Calculated properties

B2GP-PLYP-D3(BJ)//ωB97X-D3(BJ) gives the gas-phase dissociative ionization e⁻ + IrHCl2 → IrCl2⁺ + H + 2 e⁻ (remark: not checked against measurements) a thermochemical threshold energy at 0 K of 12.57 eV. rev-vdW-DF2 with HSE06 band edges predicts that sodium replacing yttrium (NaY) in trigonal YOF (with the pure elements as reservoirs) (remark: not checked against measurements) has a formation energy with Fermi level in mid gap of 5.59 eV and a most stable charge with Fermi level in mid gap of -2 e. RPBE on rescaled rev-vdW-DF2 geometries gives the B_Co defect 3.8 Å beneath the Co/Si-terminated (110) surface of CoSi2 (remark: the same calculation in rev-vdW-DF2 missed its lab check on pure metals) a substitution energy (B taken from gaseous BH3 minus 3/2 H2, Co returned to ferromagnetic solid Co) of 0.82 eV. r²SCAN+rVV10 predicts that the reaction B-O + HCl → B-Cl + H-O of one molecule with one B-O bond in borophosphosilicate glass with a 3:2:14 molar ratio of boron to phosphorus to silicon (model composition Si28B6P4O75) (at one 1.35 Å bond picked for a low product, with the attacked B bonded to 3 O, and the leaving O to 1 B and 1 Si at an angle of 134° to the bond) (remark: barely checked against measurements; the glass is a bond-switching model; probably about 0.2 eV too low, to judge by coupled cluster on molecules; the attacked bond doesn't fully break) has a transition-state energy (relative to the free gas and the empty glass) of 0.74 eV and an activation barrier (from the molecule's lowest state beside the bond) of 0.80 eV. ωB97X-D3(BJ) predicts that gaseous Fe(allyl)2⁺ (quartet, rearranged, cation of: bis(allyl)iron) has a Hirshfeld charge on the Fe atom of 0.48 e and a Hirshfeld spin population on the Fe atom of 3.00. r²SCAN+rVV10 predicts that Cl on S's site beside Cl on S's site in the same plane in free-standing monolayer 2H-WS2 (remark: a lower bound, as the guest's own compounds aren't counted; not checked against measurements) has a formation energy when neutral (W-rich, with Cl from Cl2 gas) of 0.11 eV and a formation energy when neutral (S-rich, with Cl from Cl2 gas) of 2.66 eV. ωB97X-D3(BJ) predicts that gaseous AlI2⁻ (singlet, anion of: aluminium diiodide) has a Hirshfeld charge on the Al atom of -0.12 e and a Hirshfeld charge on each I atom of -0.44 e. r2SCAN gives one N atom replacing one O atom in amorphous In-Ga-Zn oxide (In:Ga:Zn atomic ratio 10:1:1) (charge -1, as a nitride ion, with N bonded to In at 2.10 Å, In at 2.15 Å, In at 2.16 Å, In at 2.21 Å) (remark: a learned potential made the glass) a highest harmonic wavenumber of the defect's atoms, with the host held of 661 cm-1 and a Bader charge of that N of -1.51 e. DD-RSH-CAM predicts that interstitial titanium (Ti_i) in monoclinic ZrO2 (space group P21/c) (remark: a lower state may be missing; this method missed its lab check on levels) has an emission width at 300 K (hole capture at charge +3) of 0.78 eV. r²SCAN+rVV10 gives the reaction AlHMe2 → AlMe2* + H* (AlHMe2 = hydridodimethylaluminium) on bare TiN(100) (1.16 nm² cell) a Al-H distance at the transition state (a bond that the reaction breaks) of 3.35 Å and a lower bound on the transition state's imaginary frequency of 449 cm-1. transition-state theory on r²SCAN+rVV10 predicts that the reaction N-H* + Ta(NtBu)(NMe2)3 → N-Ta(NHtBu)(NMe2)3* (Ta(NtBu)(NMe2)3 = (tert-butylimido)tris(dimethylamido)tantalum) on amorphous Si3N4 with surface densities of 4.3 NH2 and 4.3 NH per nm² (1.16 nm² cell, gas at 10 Pa) (remark: this method missed its lab check on sticking probabilities; crowded by its periodic images; its edge-sharing tetrahedra may be unusually reactive; one patch of a glass that a learned potential made; the product can fall back, so it assumes a further step that takes 1 s; the slab has a lower form; with estimated vibrations) has a log10 of the net rate per site in s⁻¹, ignoring competing reactions (150 °C) of -0.5, a log10 of the net rate per site in s⁻¹, ignoring competing reactions (250 °C) of -3.7, a log10 of the net rate per site in s⁻¹, ignoring competing reactions (350 °C) of -5.9 and a log10 of the net rate per site in s⁻¹, ignoring competing reactions (450 °C) of -7.5. LAK + Landauer transport predicts that N at the Σ7 (21-30)[0001] STGB in hcp Ru (interstitial, 3.28 solute atoms per nm²) (remark: the same calculation in r2SCAN missed its lab check on pure metals' clean boundaries) has a specific resistance added to the clean boundary's of 0.123 fΩ m², a specific resistance of 0.702 fΩ m², a mean electron reflection probability of 50.7 % and a Landauer conductance per area of 0.7222 ×10¹⁵ S/m². r²SCAN-D4//ωB97X-D3(BJ) gives the prereaction adduct in the vapor-phase silylation AlCl3 + SiHCl3 → Al(SiCl3)Cl2 + HCl (singlet) (remark: not checked against measurements) an enthalpy at 298 K relative to the separated reactants of -34.8 kJ/mol. r²SCAN molecular dynamics predicts that one impact of a neutral 35 eV Ar atom on fluorinated monoclinic HfO2(-111) surface with 18.3 F atoms per nm² (incident along the normal, aimed at a point 0.1 Å from the middle of the widest gap between the top atoms, on a line that passes 1.73 Å from F 1.0 Å above the top and 1.85 Å from F 0.3 Å above the top, slab at 0 K) (remark: one trajectory, not a mean) has a kinetic energy of the atoms that stay (at the run's end, after 208 fs) of 9.69 eV, a gain in potential energy (at the run's end, after 208 fs) of 10.71 eV and an energy carried off by the damping that stands for the surrounding solid (at the run's end, after 208 fs) of 4.16 eV. LAK on r²SCAN geometries predicts that a Zn atom (bonded to 5 O at 1.93 to 2.32 Å) in amorphous multicomponent oxide with In, Ga and Zn cations in a mole ratio of 3:1:2 (defect-free, quenched sample 7) (remark: such values missed their lab check; a learned potential made the glass) has a quadrupole coupling C_Q of ⁶⁷Zn of 21.7 MHz. r²SCAN+rVV10 gives an unsupported (11-20) slab of corundum-type α-Al2O3 (space group R-3c) containing 6 cation layers (indexed on a 4.8 × 4.8 × 13.0 Å cell, in-plane lattice relaxed, with areas as cut, bare) (remark: the same calculation in HSE06 missed its lab check; the k-mesh can miss a band edge) an ionisation energy (from the bulk band edge, mean of both faces) of 8.85 eV. r²SCAN+rVV10 gives the reaction Ru(tmm)(CO)3 → Ru(tmm)(CO)2* + CO (Ru(tmm)(CO)3 = tricarbonyl(trimethylenemethane)ruthenium) at a full inhibitor layer of 1,3-dimethylimidazol-2-ylidene (bound by IMe + H* → C5H9N2*; 0.7 per nm²) on a-SiO2 (4.1 OH/nm²) (1.45 nm² cell) (remark: not checked against measurements; from a constrained structure, not a true saddle; one patch of a glass that a learned potential made; the slab has a lower form) a transition-state energy (relative to the separated reactants) of 0.95 eV, an activation barrier (from the adsorbed state) of 1.66 eV and a shift of the transition-state energy by the inhibitor (inhibited less uninhibited surface, each at its best site) of -0.08 eV. RPBE//rev-vdW-DF2 gives SiHF* → SiH* + F* on Ir(111) (remark: not checked against measurements) a reaction energy (each species adsorbed separately) of 1.18 eV. r²SCAN with semicore states predicts that an O atom (bonded to 1 In, 1 Ga and 1 Zn at 1.84 to 2.09 Å) in melt-quenched amorphous InGaZnO4 (quench rate 270 K/ps) (defect-free, quenched sample 1) (remark: such values missed their lab check; a learned potential made the glass) has a quadrupole coupling C_Q of ¹⁷O of -5.71 MHz. harmonic transition-state theory on RPBE//rev-vdW-DF2 predicts that Mo(C2H5)Cl4* → Mo(C2H4)Cl4* + H* on Mo(110) (remark: only an estimate, as no saddle converged; a reactant or product has no intact minimum) has a log10 of the backward rate constant in s⁻¹ (300 °C, per site at unit coverages) of 3.1. r²SCAN-D4//ωB97X-D3(BJ) gives gaseous InCl2I (name: dichloroiodoindium) (remark: not checked against measurements; probably a little low, as the bonds to iodine come out too short) a vertical electron affinity of 1.22 eV and an anion vertical detachment energy of 3.32 eV. scalar-relativistic r²SCAN gives an isolated pair of neutral Tc and Te atoms (lowest electronic state found, the interaction energy over the bare nuclei's repulsion) (remark: not checked against measurements) a screening function (0.8 Å apart) of 0.0156, a screening function (0.9 Å apart) of 0.0111 and a screening function (1 Å apart) of 0.00802. r²SCAN-D4/SMD//B3LYP-D4 with no outer waters gives complex formation in aqueous solution according to [VO2(H2O)4]⁺ + C2H2O4 ⇄ [VO(C2HO4)(OH)(H2O)2]⁺ + 2 H2O (ligand, in any protonation state: oxalate) (remark: not checked against measurements, and ωB97M-V/SMD's mean absolute error on binding constants is 8.1 log units) a log10 of the equilibrium constant at 25 °C of 0.2. LC-ωPBE-D3(BJ)/SMD//B3LYP-D4 predicts that the aqueous reaction H2O + P(O)(OH)2(OB(OH)2) → H3PO4 + B(OH)3 (undissociated molecules at 1 mol/L in pure water, no explicit solvent) (remark: checked against only a few measurements) has a Gibbs energy of reaction at 25 °C of -18.0 kJ/mol.